First-principles data

silicon (100)-(2×1) with a single bromine on each dimer atom, etch step (*Si)2SiBr2 + Br(g) → (*Si)SiBr3 + *Si• (Br• breaking the Si-Si back bond; once the site has reacted with 1 Br2), 1.18 nm² supercell | r²SCAN+rVV10 (remark: not checked against measurements; includes the strain of a crowded layer; its electronic state is in doubt; one ligand starts as a bridge to another atom; other bonds change too; without the halogen atom's spin-orbit coupling) | adsorption energy before reaction (negative if bound): -0.43 eV
SiO2(101) (α-cristobalite) with a surface hydroxyl density of 4.9 nm⁻² in the form of single silanols, etch step (*O)SiF3 + HCl(g) → *OH + SiClF3(g) (HCl breaking the last Si-O back bond; once the site has reacted with 2 HF), 1.63 nm² supercell | RPBE//r²SCAN+rVV10 (remark: not checked against measurements) | adsorption energy before reaction (negative if bound): -0.18 eV | reaction energy (from the separated reactants to the separated products): -0.03 eV | reaction energy (from the separated reactants to the separated products, at the best site found): -0.06 eV | reaction energy (from the separated reactants to the adsorbed products, before desorption): 0.17 eV | desorption energy of the gaseous product: -0.21 eV